DFT results

a silicon vacancy close to the Si(110)/SiO2 interface (4.7 Å from interface 1 into the Si, bonded to 4 Si atoms) was studied in hybrid DFT (HSE06) (remark: one site in one model; this method missed its lab check), where its (0/-1) charge transition level above the Si VBM equals 0.74 eV, its EC − Et (0/-1, Si) equals 0.38 eV, its thermodynamic charge-state transition energy (0/-1) measured from the valence band top of amorphous SiO2 equals 4.29 eV, its thermodynamic transition level (0/-1), energy below the conduction band minimum of amorphous SiO2 equals 3.19 eV, its (-1/-2) charge transition level above the Si VBM equals 1.03 eV and its EC − Et (-1/-2, Si) equals 0.10 eV.